Calculated properties

Mn2Cd2SSe3 (space group P1, No. 1)
functional: HSE06 hybrid DFT
effective mass of electrons: 0.19 mₑ

MgGeN2 (space group R-3m)
functional: DFT (PBEsol)
remark: doubtful: the gap is so narrow that the bands may be inverted
effective mass of electrons: 0.17 mₑ

C14H10 (space group P21, No. 4)
functional: r2SCAN+D3(BJ)
remark: doubtful
effective mass of electrons: 2.81 mₑ

CF3I (space group Cmce, No. 64), at a pressure of 1 GPa
functional: rVV10
remark: doubtful: the result may have an error that comes from the set-up or the analysis
effective mass of electrons: 7.29 mₑ

beryllium zinc sulfide (Be2Zn3S5) (space group R3m, No. 160)
functional: DFT (PBEsol)
effective mass of electrons: 0.42 mₑ

C4H10N2O4 (space group P212121, No. 19), -1.5% (001) biaxial strain, out-of-plane dimension fixed
functional: rVV10
effective mass of electrons: 3.37 mₑ

cadmium titanium oxide (Cd2TiO4) (space group P4322, No. 95), in the unit cell of Zn2TiO4
functional: DFT (PBEsol)
effective mass of electrons: 0.74 mₑ

TiZn2Ag4GeSe8 (space group C2, No. 5)
functional: DFT (PBEsol)
effective mass of electrons: 0.14 mₑ

Sn4SSe2Te (space group R3m, No. 160)
functional: HSE06 hybrid DFT
effective mass of electrons: 0.17 mₑ

Mg4CdHgBe2Se8 (space group Pm)
functional: r2SCAN meta-GGA
effective mass of electrons: 0.19 mₑ

scandium indium sulfide (ScInS2) (space group P63/mmc, No. 194), +1% biaxial strain parallel to (10-10)
functional: HSE06 hybrid DFT
remark: doubtful
effective mass of electrons: 0.42 mₑ

H4MnO2Cl2 (space group C2/m, No. 12), under uniaxial strain of +1.5% in the [001] direction
functional: DFT (PBEsol)
remark: not the ground state; doubtful
effective mass of electrons: 2.31 mₑ

ScHSSe (space group Cmc21, No. 36), +1% biaxial strain parallel to (010)
functional: rev-vdW-DF2
effective mass of electrons: 0.92 mₑ

CdMnTe2 (space group Cm), +2% biaxial strain in the (001) plane, other dimensions held
functional: r2SCAN meta-GGA
effective mass of electrons: 0.16 mₑ

actinium cadmium bismuth oxide (AcCd2BiO6) (space group R3, No. 146)
functional: r2SCAN meta-GGA
effective mass of electrons: 0.28 mₑ

aluminum gallium oxide (Al3GaO4) (space group C2, No. 5), -2% biaxial strain parallel to (001)
functional: MS2
remark: doubtful
effective mass of electrons: 0.89 mₑ